Simulation summary

Formula; Symmetry; Functional; Remark; Result
ScTiSbO6; P-31c; DFT (r2SCAN); -; mean electron effective mass 1.80 electron masses
EuRu₂As₂; I4/mmm; DFT (r2SCAN); -; "elastic constant (C11) 218 GPa; elastic constant (C12) 85.8 GPa; elastic constant (C13) 55.5 GPa; elastic constant (C33) 63.3 GPa; elastic constant (C44) 42.2 GPa; elastic constant (C66) 99.7 GPa"
V₃Mn₂Fe; P4/mmm; DFT (r2SCAN); -; "unscreened plasma energy of free electrons 4.62 eV; lowest plasmon 15.61 eV; sunlight absorbed by an opaque piece 45 %; daylight through a 10 nm film 23 %; width of hyperbolic range 0.00 eV; mean interband ε2 from 800 to 2500 nm 29"
MgHf₂Co₂; P4/mbm; DFT (r2SCAN); -; volume 17 Å³ per atom
YAmV₂O₈; I4̄m2; DFT (r2SCAN); -; mean electron effective mass 39.00 electron masses
Fr₂OsO₃; P6₃/mmc; r2SCAN+rVV10; -; "electron density of states mass 36 m_e; effective density of conduction states at 300 K 5.3e+21 per cm³; distance to the next conduction band of its spin 0.00 eV; hole density of states mass 43 m_e; effective density of valence states at 300 K 7.1e+21 per cm³; distance to the next valence band of its spin 0.00 eV"
Rb₂DyErSe₄; P2/m; r2SCAN+rVV10; -; mean electron effective mass 0.52 electron masses
Mn₃PdPt₄; Cmmm; DFT (r2SCAN); -; "magnetisation 0.42 T; spin polarisation at Fermi level -26 %"
Ir₂PtZn₄; Cmmm; DFT (r2SCAN); metallic, and in good metals electrons carry most of the heat; "electronic thermal conductivity by Wiedemann Franz at 300 K 58 W/(m K); bulk over shear modulus 2.63; longitudinal sound speed 4.51 km/s; transverse sound speed 2.26 km/s; mean sound speed 2.54 km/s; Debye temperature 306 K; minimum lattice thermal conductivity 0.83 W/(m K)"
CoThI; P3̄m1; hybrid DFT (HSE06); -; sizes of the largest moments within atomic spheres (Co) 1.43 μB
RbNdTeSe; R3m; r2SCAN+rVV10 shifted to the HSE06 gap; -; "refractive index at long wavelengths 2.40; electronic permittivity 5.76; refractive index at 589 nm 2.65; birefringence at long wavelengths 0.153; birefringence at 589 nm 0.272; onset of direct absorption at 1 per μm 2.78 eV"
Ga₃Al; Imm2; DFT (r2SCAN); -; "states at the Fermi level per eV per atom of its element (Ga 4s) 0.11; states at the Fermi level per eV per atom of its element (Ga 4p) 0.26; states at the Fermi level per eV per atom of its element (Al 3p) 0.24"
Zr₄NiAu; P4/mcc; DFT (r2SCAN); -; "permittivity at 633 nm (ε1) -9.6; permittivity at 633 nm (ε2) 20"
Sm₃Co₃Ga; Cmcm; DFT (r2SCAN); -; "electrons per atom (filled shells, Ga 4p) 2.5; band centre from the Fermi level (filled shells, Ga 4p) -2.50 eV"
La2NbO5; Pnma; hybrid DFT (HSE06); -; calculated gap of one spin 4.62 eV
RbNaTiBr₆; P312; r2SCAN+rVV10; -; "field gradient Vzz (Br) 20.8 ×10²¹ V/m²; field gradient's asymmetry (Br) 0.07; quadrupole coupling size (Br) 155 MHz; highest NQR line (Br) 77.7 MHz"